{"compound": "rock-salt TaC", "system": "uniaxial strain ε = +0.8% along [110]", "method": "hybrid DFT (HSE06)", "density of states within about 0.2 eV of the Fermi level [states/eV per atom]": 0.252, "mean Fermi velocity [10⁵ m/s]": 11.89, "energy relative to the unstrained cell [meV/atom]": 1.140, "uniaxial stress, positive in tension [GPa]": 4.182}
{"compound": "H4MnO2F2", "space_group": "C2/m", "method": "r2SCAN+rVV10", "volume [Å³ per atom]": 8.6}
{"compound": "In3Al4AsBi6", "space_group": "R3m", "system": "uniaxial strain ε = -0.8% along [0001]", "method": "GAM", "energy relative to the unstrained cell [meV/atom]": 0.463, "uniaxial stress, positive in tension [GPa]": -0.458}
{"compound": "C3H7PO2", "space_group": "P-1", "system": "at 4 GPa", "method": "HSE06+BSE", "binding energy of the lowest direct exciton [eV]": 2.206, "energy of the lowest bright exciton [eV]": 3.022, "refractive index at 589 nm with excitons": 1.908}